First-principles data

compound & case & functional & remark & mean nearest-neighbor distance of Si [Å] & displacement of Si from the lattice site [Å] & mean nearest-neighbor distance of the replaced atom in the undoped host [Å] \\
\hline
bulk BP (F-43m) in which Si substitutes for 3.12% of the P (N_Si = 1.3×10²¹ cm⁻³) & ordered doping, neutral -43m-symmetry centers, lattice parameters constrained to those of the undoped r2SCAN crystal & r2SCAN & not checked against measurements & 2.010 & 0.00 & 1.964 \\